Simulation summary

| crystal | space group | measured | method | result |
|---|---|---|---|---|
| trigonal Ba1 Bi2 Mg2 | P-3m1 | - | hybrid DFT (HSE06) | calculated E<sub>g</sub> (direct) 1.12 eV |
| chalcopyrite AgAlS<sub>2</sub> | I-42d | band gap 3.13 eV (chalcopyrite) | G0W0 with spin-orbit coupling | calculated bandgap 3.44 eV |
| orthorhombic Ag1 Cu2 P1 S4(010) | Pmn2<sub>1</sub> | - | DFT (r2SCAN) | E<sub>vac</sub> − E<sub>VBM</sub> 5.34 eV |
| orthorhombic Cd2 S1 Se2 Zn1 | Imm2 | - | DFT (r2SCAN) | average volume per atom 25.4 Å3/atom |
| orthorhombic La2 Rh3 Sn5 | Ibam | - | r2SCAN+rVV10 | formation enthalpy -0.82 eV per atom |
| tetragonal Ag2 Mg1 Si1 Te4(110) | I-4 | - | DFT (r2SCAN) | surface energy γ 0.41 J m-2 |
| ZnCN2 | R-3m | - | DFT (r2SCAN) | modulus of elasticity in shear 34 GPa; E-modulus 93 GPa |
| monoclinic Ca3 P2 | C2/m | Ca3 P2 (phase not stated): density 2.51 g/cm³ | r2SCAN+rVV10 | crystal density 2.25 g/cm³; energy above the convex hull of competing phases -19 meV atom⁻¹; cohesive energy of the solid 4.08 eV per atom |